Q: What does B3LYP-D4/C-PCM give for the second transition state in the aqueous cleavage of the Y-O bond of YCl2(H2O)-OY(OH)2(H2O) (a cluster model of Y2O3) by HF (3 further explicit waters, etchant at 1 mol/L, a path on which the metal first binds the new group; at this point: 2 H transfers)?
A: The length of the Y–O bond to the leaving group is 2.470 Å and the unsigned wavenumber of the imaginary mode is 873 cm-1.

Task: estimate the ωB97X-D3(BJ) result for gaseous YOCl⁻ (doublet, anion of: chlorooxoyttrium).
Answer: Y–O distance 1.839 Å, Y–Cl distance 2.583 Å and θ_Cl-Y-O 117 degrees

Q: What does B3LYP-D4/C-PCM give for the first intermediate in the aqueous cleavage of the Y-O bond of YF2(H2O)-OY(OH)2(H2O) (a cluster model of Y2O3) by HF (3 further explicit waters, etchant at 1 mol/L, a path on which the metal first binds the new group; at this point: with the bond whole and a new group other than water on the metal)?
A: The length of the Y–O bond to the leaving group is 2.242 Å.

Task: estimate the ωB97X-D3(BJ) result for gaseous Y(OH)2⁻ (singlet, anion of: dihydroxoyttrium).
Answer: Y–O interatomic distance (central atom to ligand) 2.040 Å and bond angle ∠(O–Y–O) 119 degrees

Task: estimate the B3LYP-D4/C-PCM result for transition state 1 in the aqueous-phase Y–O scission of the Y2O3 model cluster Y(OH)F(H2O)-OY(OH)2(H2O) by HF (3 further explicit waters, etchant at 1 mol/L, a path on which the metal first binds the new group; at this point: Y-F forms).
Answer: length of the Y–O bond to the leaving group 2.268 Å, unsigned wavenumber of the imaginary mode 102 cm-1, incipient Y–F bond length 3.028 Å and angle between the forming bond and the leaving-group bond 74 degrees

Q: What does B3LYP-D4/C-PCM give for the first intermediate in the aqueous cleavage of the Y-O bond of Y(OH)2(H2O)-OSi(OH)3 (a cluster model of a silicate of Y) by HF with H3O⁺ (3 further explicit waters, etchant at 1 mol/L, its parts already together, a path on which the metal first binds the new group; at this point: with the bond whole and a new group other than water on the metal)?
A: The length of the Y–O bond to the leaving group is 2.169 Å, the Y–F bond distance (new bond) is 2.162 Å and the angle θ between the newly formed bond and the bond to the leaving group (LG) is 98 degrees.

Task: estimate the B3LYP-D4/C-PCM result for the first transition state for Y-O bond cleavage by F⁻ in the Y2O3 cluster model Y(OH)2(H2O)-OY(OH)2(H2O) in water (3 further explicit waters, etchant at 1 mol/L, a path on which the metal first binds the new group; at this point: Y-F forms).
Answer: length of the Y–O bond to the leaving group 2.304 Å, unsigned wavenumber of the imaginary mode 110 cm-1, incipient Y–F bond length 2.875 Å and angle between the forming bond and the leaving-group bond 128 degrees

Q: What does B3LYP-D4/C-PCM give for the intermediate for Y-O bond breaking in aqueous HCl etching of Y2O3 (cluster model YF2(H2O)-OY(OH)2(H2O)) (3 further explicit waters, etchant at 1 mol/L, its parts already together, a path on which the metal first binds the new group; at this point: with the bond whole and a new group other than water on the metal)?
A: The length of the Y–O bond to the leaving group is 2.274 Å, the Y–Cl bond distance (new bond) is 2.690 Å and the angle θ between the newly formed bond and the bond to the leaving group (LG) is 167 degrees.

Q: What does ωB97X-D3(BJ) give for gaseous Y(OH)3⁻ (doublet, anion of: trihydroxoyttrium) (remark: a structure keeps a stray imaginary mode)?
A: The Y–O interatomic distance (central atom to ligand) is 2.067 Å and the bond angle ∠(O–Y–O) is 112 degrees.

Q: What does B3LYP-D4/C-PCM give for the second transition state for Y–O bond breaking in Y2O3 wet etching by aqueous HF with H3O⁺ (cluster model Y(OH)F(H2O)-OY(OH)2(H2O)) (3 further explicit waters, etchant at 1 mol/L, its parts already together, a path on which the metal first binds the new group; at this point: Y-O breaks)?
A: The length of the Y–O bond to the leaving group is 3.196 Å and the unsigned wavenumber of the imaginary mode is 121 cm-1.

Task: estimate the ωB97X-D3(BJ) result for gaseous YOF⁺ (doublet, cation of: fluorooxoyttrium).
Answer: Y–O distance 2.009 Å, Y–F distance 1.911 Å and θ_F-Y-O 111 degrees

Task: estimate the ωB97X-D3(BJ) result for gaseous YO (name: yttrium monoxide).
Answer: Y–O distance 1.787 Å

Q: What does B3LYP-D4/C-PCM give for the second transition state (TS2) in the mechanism by which HF cleaves the Y–O bond of Y(OH)F(H2O)-OY(OH)2(H2O) (a cluster representing Y2O3) in water (3 further explicit waters, etchant at 1 mol/L, a path on which the metal first binds the new group; at this point: 2 H transfers)?
A: The length of the Y–O bond to the leaving group is 2.535 Å and the unsigned wavenumber of the imaginary mode is 849 cm-1.

Q: What does B3LYP-D4/C-PCM give for the second transition state (TS2) in the mechanism by which HCl cleaves the Y–O bond of Y(OH)F(H2O)-OY(OH)2(H2O) (a cluster representing Y2O3) in water (3 further explicit waters, etchant at 1 mol/L, its parts already together, a path on which the metal first binds the new group; at this point: Y-O breaks)?
A: The length of the Y–O bond to the leaving group is 3.221 Å and the unsigned wavenumber of the imaginary mode is 102 cm-1.

Q: What does B3LYP-D4/C-PCM give for the first transition state in the aqueous cleavage of the Y-O bond of Y(OH)2(H2O)-OSi(OH)3 (a cluster model of a silicate of Y) by HF with H3O⁺ (3 further explicit waters, etchant at 1 mol/L, its parts already together, a path on which the metal first binds the new group; at this point: Y-F forms)?
A: The length of the Y–O bond to the leaving group is 2.175 Å, the unsigned wavenumber of the imaginary mode is 110 cm-1, the incipient Y–F bond length is 2.926 Å and the angle between the forming bond and the leaving-group bond is 77 degrees.

Task: estimate the PBE0-D3(BJ) result for gaseous Y(acac)3 (acac: acetylacetonato).
Answer: interatomic distance between the central yttrium atom and the oxygen atom of the ligand 2.243 Å, IAO partial charge of the central Y atom 1.46 e and atoms-in-molecules (AIM) charge of the central Y atom 2.35 e